Computed values

At the r²SCAN+rVV10 level, BiVWO7 (P21) shows an incompressibility of 60 GPa.

According to r²SCAN+rVV10, Y5Rh2Te2 (Cmce) has an incompressibility of 70 GPa.

According to r²SCAN, NiAs-type PtSb (P63/mmc) has an incompressibility of 137 GPa.

According to r²SCAN, Sr2MgGeO5 (Ima2) has an incompressibility of 95 GPa.

According to r²SCAN+U, WAs2O7 (C2) has an incompressibility of 23 GPa.

At the r²SCAN+rVV10 level, CaSnSe2 (R-3m) shows an incompressibility of 54 GPa.

In experiments on KF (Fm-3m), the bulk modulus is 31.8 GPa. At the GGA-PBEsol level, carobbiite (KF) shows an incompressibility of 33 GPa.

At the r²SCAN level, Li2CuVS4 (I-42m) shows an incompressibility of 47 GPa.

According to r²SCAN+rVV10, NaBa7MnMo7O32 (P-4) has an incompressibility of 62 GPa.

At the r²SCAN level, Li3PaO4 (Pm-3n) shows an incompressibility of 174 GPa.

According to r²SCAN, Li3Ga3As4O12 (I-43d) has an incompressibility of 51 GPa.

At the r²SCAN level, Ti2BC (Cmcm) shows an incompressibility of 226 GPa.